Computed values

We ran r2SCAN on Zn substituting for Si in TiMnRuSi (F-43m) (1 in 8) and found that its DOS within ~0.4 eV of EF is 0.570 states/eV per atom, its spin polarisation in the vicinity of the Fermi level is -43.35 %, its cell spin magnetic moment is 9.629 μB and its maximum local spin moment is 2.730 μB.
We ran r2SCAN+D3(BJ) on monoclinic K2RuBr6 (C2/m) and found that its formation energy per atom is -1.3 eV/atom.
When a neutral Cl vacancy in K2PdF3Cl (Amm2) (28-atom cell, from the pure elements) is calculated with SevenNet-l3i5 (machine-learned potential), the defect formation energy is 1.6 eV.
When a neutral interstitial Xe atom in rhombohedral Ti3TaC2 (R-3m) (pure-element reservoirs, 24-atom supercell) is calculated with r2SCAN, the defect formation energy is 9.4 eV.
When a Sc substitutional on Zr in monoclinic MgZr2 (C2/m) (1/24 substitution) is calculated with r2SCAN, the DOS within ~0.4 eV of EF is 0.727 states/eV per atom.
We ran r2SCAN on tetragonal CaCuAs (I41md) and found that its DOS within ~0.2 eV of EF is 0.240 states/eV per atom.
We ran PBEsol on a (101) thin film of V5W4Ru (~9 Å thick ({510} of the parent cubic lattice)) and found that its lattice parameter a is 3.030 Å, its lattice parameter b is 15.51 Å, its mean nearest-neighbour distance is 2.538 Å and its thickness excluding van der Waals radii is 7.966 Å.
We ran PBEsol on a Ca substitutional on Ba (6-fold site) in rhombohedral barium chromate(V) (R-3m) (1/6 substitution) (remark: doubtful: the cells may differ in a second way, such as a distortion that only some of them made, so their differences needn't come from the stated change) and found that its DOS within ~0.4 eV of EF is 0.400 states/eV per atom.
We ran HSE03 on monoclinic ordered MgNi5As0.5P1.5 (C2) and found that its DOS within ~0.4 eV of EF is 0.416 states/eV per atom.
When monoclinic ordered CsNa0.5Li0.5GeF6 (C2) is calculated with HSE06, the median photon energy of the optical transitions is 16.56 eV.
When an In substitutional on Ga in trigonal Sr3Ga3Si2SbO14 (P321) (1/6 substitution) is calculated with PBEsol, the energy of substitution is 1.3 eV.
When a (11-20) film of Mg2Pd3Sb (about 9 Å thick (on the ordered crystal's own axes), with Li for the outermost Mg) is calculated with HSE06, the calculated electronic band gap is 0.0 eV.